Simulation summary

Task: estimate the HISS result for TaVSn2 (I4mm).
Answer: D(E) averaged from about 0.2 eV below to about 0.2 eV above E_F 0.386 states/eV per atom and Fermi-surface average of v_F 3.162 10⁵ m/s

Task: estimate the DFT-PBEsol result for trigonal Ti3TaSb2P2 (P3m1, trigonal).
Answer: D(E) averaged from about 0.2 eV below to about 0.2 eV above E_F 0.401 states/eV per atom, Hill shear modulus 81.02 GPa, Young's modulus (Voigt–Reuss–Hill average) 202.3 GPa, elastic constant C11 211.5 GPa, elastic constant C12 83.44 GPa and elastic constant C13 102.4 GPa

Q: What does hybrid DFT (HSE06) give for tetragonal Zn2ZrSc (P4/mmm, tetragonal)?
A: The D(E) averaged from about 0.2 eV below to about 0.2 eV above E_F is 0.550 states/eV per atom, the Fermi-surface average of v_F is 3.737 10⁵ m/s, the Hill shear modulus is 49.95 GPa, the Young's modulus (Voigt–Reuss–Hill average) is 127.1 GPa, the elastic constant C11 is 125.2 GPa and the elastic constant C12 is 79.81 GPa.

Q: What does hybrid DFT (HSE06) give for Mn2FeGa (F-43m) (-1% biaxial strain in the (001) plane)?
A: The D(E) averaged from about 0.2 eV below to about 0.2 eV above E_F is 0.369 states/eV per atom, the spin polarization near the Fermi level is -40.78 % and the maximum local spin moment is 4.340 Bohr magnetons.